We ran r2SCAN, on the structure from r2SCAN on YWN₃ in #40 and found that its ion-clamped dielectric constant from the r2SCAN meta-GGA is 8.96.
When orthorhombic silver selenogallate is calculated with PBE, the magnetic moment per atom is 0.00 μB/atom.